Simulation summary

crystal  space group  system  theory  remark  result
NiAs-type CoSe  P63/mmc  -  r2SCAN+SOC  -  selenium orbital moment m_orb for S ∥ c 0.011 Bohr magnetons; Se orbital moment for magnetization along the a axis 0.011 Bohr magnetons
lanthanum hafnate pyrochlore  -  Nb_Hf  r2SCAN with HSE06 band edges  -  ZPL (h⁺ capture at q = 0) 4.33 eV; structural relaxation energy after a defect of charge 0 captures a hole 1.11 eV; mean phonon energy Eph for capture of a hole by the 0 charge state 68 meV; lower bound on the Huang–Rhys factor S for hole capture in charge state 0 16.3; classical hole capture barrier (q = 0) 2.34 eV; vertical emission energy for radiative hole capture by the 0 state 3.22 eV
InHgPSe  R3m  p-type conduction  HSE06+SOC  -  S at carrier concentration 1e+18 cm⁻³ and T = 900 K 119 uV/K; S at carrier concentration 1e+19 cm⁻³ and T = 900 K 428 uV/K; S at carrier concentration 1e+20 cm⁻³ and T = 900 K 256 uV/K; S at carrier concentration 1e+21 cm⁻³ and T = 900 K 112 uV/K
GaN/Al0.75In0.25N interface, strained to GaN (0001)  -  -  HSE06+SOC  this method failed a lab check: barrier for holes  Ev(GaN) - Ev(In0.25Al0.75N) 0.307 eV